DFT results

β-Ga2O3 in No. 12, Zn_Ga-Sn_Ga, charge +1, spin 1/2, on the Ga site with 4 O at a mean 1.84 Å and the Ga site with 6 O at a mean 2.00 Å, about Cs symmetry, nucleus: Sn with 6 O at 2.01 to 2.10 Å, part of the defect, 3.73 Å from the atom with the most spin by DD-PBE0 on HSE06 geometries => net spin on the atom (in its Voronoi cell) 0.000 electrons
β-Si3N4 in P63/m, Pb on Si's site, charge -1, spin 1/2, about Cs symmetry, nucleus: Pb with 4 N at 2.12 to 2.15 Å, part of the defect and with the most spin by DD-PBE0 on HSE06 geometries (remark: this charge is never the stable one) => net spin on the atom (in its Voronoi cell) 0.293 electrons